First-principles data

| Formula | Case | Method | Remark | Hf 4f7/2 binding energy (referenced to the vacuum level of the adsorbate-free surface, calibrated to one measured line) [eV] |
|---|---|---|---|---|
| amorphous HfO2 with 6.7 OH groups/nm² | surface Hf atom (bonded to 6 O, and to N of the adsorbate; 3.0 Å below the adsorbate-free surface's top heavy atom) beside reacted Hf(NMe2)4 (turned into C8H25HfN4 (with H from the slab, on Hf and O)), coverage 0.84 per nm² | r2SCAN ΔSCF on r2SCAN+rVV10 geometries | its lab check passed, but had no case like this; one small patch, and a learned potential made the glass; its calibration, in a metal, may not carry over; other products may be lower; less sure for a transition metal in a compound | 21.00 |